{"compound": "the aqueous cleavage of the Ge-O bond of Ge(OH)3-OGe(OH)3 (a cluster model of GeO2) by HF2⁻", "system": "4 further explicit waters, etchant at 1 mol/L, associative path", "method": "ωB97M-V/SMD//B3LYP-D4", "remark": "this method missed its lab check", "gas-phase electronic term ΔE‡_gas of the Gibbs energy of activation at 25 °C [kJ mol⁻¹]": -130.0, "contribution of implicit solvation to the free energy of activation at 25 °C [kJ mol⁻¹]": 72.1, "ΔZPE term of the free-energy barrier ΔG‡ at 25 °C [kJ mol⁻¹]": 16.2, "thermal correction to ΔH‡ at 25 °C (ZPE not included) [kJ mol⁻¹]": -7.3, "−TΔ‡S (25 °C) [kJ mol⁻¹]": 72.3}
{"compound": "neutral aqueous hydrolysis of Ga(OH)₂(H₂O)–AsH₂ (a cluster mimicking GaAs) at the Ga–As bond", "system": "hydrolysis in pure water, 3 additional explicit water molecules", "method": "ωB97M-V/SMD//B3LYP-D4", "remark": "this method missed its lab check; the metal has fewer neighbors than in many solids, so may react far more easily than its film; the metal may hold too few waters; ωB97M-V's barriers on metals are below measured ones", "gas-phase electronic term ΔE‡_gas of the Gibbs energy of activation at 25 °C [kJ mol⁻¹]": 128.1, "contribution of implicit solvation to the free energy of activation at 25 °C [kJ mol⁻¹]": -38.0, "ΔZPE term of the free-energy barrier ΔG‡ at 25 °C [kJ mol⁻¹]": -15.0, "thermal correction to ΔH‡ at 25 °C (ZPE not included) [kJ mol⁻¹]": -1.6, "−TΔ‡S (25 °C) [kJ mol⁻¹]": 3.5}
{"compound": "Si–O scission in Si(OH)₃-OH by NH₃(aq)", "system": "1 M etchant, 3 more waters treated explicitly, associative channel", "method": "ωB97M-V/SMD//B3LYP-D4", "remark": "this method missed its lab check", "gas-phase electronic term ΔE‡_gas of the Gibbs energy of activation at 25 °C [kJ mol⁻¹]": 7.5}
{"compound": "Ge-Sn bond breaking by F⁻(aq) in GeSn modeled as a GeH₂(OH)-SnH₃ cluster", "system": "reactants plus 3 explicit H2O, etchant conc. 1 M, direct non-adduct route", "method": "ωB97M-V/SMD//B3LYP-D4", "remark": "this method missed its lab check", "gas-phase electronic term ΔE‡_gas of the Gibbs energy of activation at 25 °C [kJ mol⁻¹]": -40.8, "contribution of implicit solvation to the free energy of activation at 25 °C [kJ mol⁻¹]": 106.5, "ΔZPE term of the free-energy barrier ΔG‡ at 25 °C [kJ mol⁻¹]": -1.9}
{"compound": "Si–N bond-breaking reaction between HF and Si(NH₂)₂(OH)-NHSiH₃ (silicon nitride in the cluster approximation) under aqueous conditions", "system": "1 M etchant, 2 more waters treated explicitly, associative channel", "method": "ωB97M-V/SMD//B3LYP-D4", "remark": "this method missed its lab check; probably overstates the barrier, as another protonated group would leave first; a deeper minimum may come first, from which it would be higher; ωB97M-V's Si-N barriers are far below those from measured etch rates", "gas-phase electronic term ΔE‡_gas of the Gibbs energy of activation at 25 °C [kJ mol⁻¹]": 69.4, "contribution of implicit solvation to the free energy of activation at 25 °C [kJ mol⁻¹]": -18.7, "ΔZPE term of the free-energy barrier ΔG‡ at 25 °C [kJ mol⁻¹]": -7.1, "thermal correction to ΔH‡ at 25 °C (ZPE not included) [kJ mol⁻¹]": -5.2, "−TΔ‡S (25 °C) [kJ mol⁻¹]": 11.3}
{"compound": "aqueous cleavage of the Si-O bond of Si(OH)3-OB(OH)3⁻ (a cluster model of borosilicate glass) by HF with H3PO4", "system": "with 3 extra water molecules treated explicitly, 1 mol L⁻¹ preassembled etchant, via an associative pathway", "method": "ωB97M-V/SMD//B3LYP-D4", "remark": "this method missed its lab check", "gas-phase electronic term ΔE‡_gas of the Gibbs energy of activation at 25 °C [kJ mol⁻¹]": 1.8, "contribution of implicit solvation to the free energy of activation at 25 °C [kJ mol⁻¹]": 40.6, "ΔZPE term of the free-energy barrier ΔG‡ at 25 °C [kJ mol⁻¹]": 4.7, "thermal correction to ΔH‡ at 25 °C (ZPE not included) [kJ mol⁻¹]": -3.7, "−TΔ‡S (25 °C) [kJ mol⁻¹]": 10.4}
{"compound": "neutral aqueous hydrolysis of SiF₃–OSiH₃ (a cluster mimicking SiO₂) at the Si–O bond", "system": "no added explicit waters, c(etchant) = 1 mol dm⁻³, via an associative pathway", "method": "ωB97M-V/SMD//B3LYP-D4", "remark": "this method missed its lab check", "gas-phase electronic term ΔE‡_gas of the Gibbs energy of activation at 25 °C [kJ mol⁻¹]": 100.6, "contribution of implicit solvation to the free energy of activation at 25 °C [kJ mol⁻¹]": -12.2, "ΔZPE term of the free-energy barrier ΔG‡ at 25 °C [kJ mol⁻¹]": -1.3, "thermal correction to ΔH‡ at 25 °C (ZPE not included) [kJ mol⁻¹]": -3.5, "−TΔ‡S (25 °C) [kJ mol⁻¹]": 28.4}
{"compound": "the aqueous cleavage of the Si-O bond of Si(CH2CH2CF3)(OH)2-OSiH3 (a cluster model of a low-k film or a silane's monolayer) by OH⁻", "system": "3 further explicit waters, etchant at 1 mol/L, associative path", "method": "ωB97M-V/SMD//B3LYP-D4", "remark": "this method missed its lab check", "gas-phase electronic term ΔE‡_gas of the Gibbs energy of activation at 25 °C [kJ mol⁻¹]": 53.7, "contribution of implicit solvation to the free energy of activation at 25 °C [kJ mol⁻¹]": -2.7, "ΔZPE term of the free-energy barrier ΔG‡ at 25 °C [kJ mol⁻¹]": -3.5, "thermal correction to ΔH‡ at 25 °C (ZPE not included) [kJ mol⁻¹]": -1.3, "−TΔ‡S (25 °C) [kJ mol⁻¹]": 3.6}